Simulation summary

transition-state theory on r2SCAN+rVV10 gives the reaction Si2H6(g) → Si2H5* + H* (dissociative adsorption) at the two atoms of the upper terrace's last dimer (bare Si and bare Si) on otherwise H-passivated Si(001)-2×1 surface with rebonded SB steps (surface supercell of 4.73 nm²) (remark: this method missed its lab check on barriers; a bare dimer is flat rather than buckled in some state) a log10 k (s⁻¹) for barrier crossing from the adsorbed state, 800 °C of 10.6 and a log10 k (s⁻¹) for barrier crossing from the adsorbed state, 1000 °C of 10.6.